The (001) surface of CuSeO3 (P-1) (ending in half a plane of Cu over SeO) was studied in r2SCAN, where its surface energy equals 0.26 J m⁻².
Within r²SCAN+rVV10, antimony oxysulfide (Cmc2₁, orthorhombic) is found to have an E_exfol of 27.9 meV/Å², an energy of exfoliation of 75 meV per atom and a rigid-layer exfoliation energy of 34.6 meV/Å².